First-principles data

| Formula | System | Functional | Remark | Result |
|---|---|---|---|---|
| isolated neutral Cu–As atom pair | lowest electronic state found, relative to the separate atoms | scalar-relativistic ωB97M-V | not checked against measurements | interatomic potential energy U(r) at r = 0.25 Å 9796.7 eV; interatomic potential energy U(r) at r = 0.3 Å 6449.6 eV; interatomic potential energy U(r) at r = 0.35 Å 4292.8 eV; interatomic potential energy U(r) at r = 0.4 Å 2914.6 eV; interatomic potential energy U(r) at r = 0.45 Å 2059.0 eV; interatomic potential energy U(r) at r = 0.5 Å 1504.6 eV |
| amorphous SiO2 surface at a coverage of 4.1 OH per nm² | Si atom (in H8NSi3; bonded to 3 H and N; one of 2 alike) of the adsorbed product of the step O-H* + SiH3(NSi2H6) → O-SiH2(NSi2H6)* + H2, coverage 0.69 per nm² | r2SCAN on r2SCAN+rVV10 geometries | one small patch, and a learned potential made the glass; the surface is metastable, as it has a lower form; the product may have lower forms | ground-state QTAIM charge of Si 2.72 e; Bader atomic charge q(Si) in the core-hole final state, hole charge counted 2.06 e; adsorbate Bader electron gain in the core-hole state (overstates charge transfer) 0.07; range (max − min) of Si 2p3/2 shifts over like atoms in the initial-state approximation 0.30 eV |